Calculated properties

Q: What does DFT-r2SCAN give for tetragonal LaIn₂Ge in No. 99?
A: The σ_abs/V for a small spherical nanoparticle in water at λ = 400–700 nm is 10 μm²/μm³ and the σ_abs/V for a small spherical nanoparticle in water at λ = 700–1350 nm is 4.1 μm²/μm³.